Simulation summary

According to r2SCAN meta-GGA, In3B2AsSb4 (#160) (remark: without LO-TO splitting) has a highest phonon wavenumber at q = 0 (without LO–TO splitting) of 578 1/cm.
According to PET-MAD-S 1.6 (machine-learned potential), MoPt2 (#71) (remark: without LO-TO splitting) has a highest phonon wavenumber at q = 0 (without LO–TO splitting) of 193 1/cm.